According to r2SCAN meta-GGA, HMgOF (Pmn2$_{1}$, no. 31) has a G$_{VRH}$ of 61.10 GPa, a Hill-averaged Young's modulus of 152.9 GPa, a ν$_{VRH}$ of 0.251, a longitudinal acoustic velocity (polycrystalline average) of 7.959 km/s, a polycrystalline shear wave velocity of 4.587 km/s and a Debye temperature (elastic) of 739.5 K.